crystal; system; functional; HOMO energy [eV]; LUMO energy (may be a diffuse state) [eV]; implicit-solvent free energy of solvation [kJ/mol]; dipole moment μ [D]
aqueous HCN; "singlet, protonated at C; ligand, in any protonation state: cyanide"; ωB97M-V/SMD//B3LYP-D4 with no outer waters; -12.703; 1.528; -9.7; 4.06
water-solvated [Si(C6H5O2)2(OH)2] complex; "tetrahedral, singlet, ligand bound by 2 phenolic O, protonated at phenolic O ×2; ligand, in any protonation state: catecholate"; ωB97M-V/SMD//B3LYP-D4 with no outer waters; -8.344; 0.720; -73.9; 3.18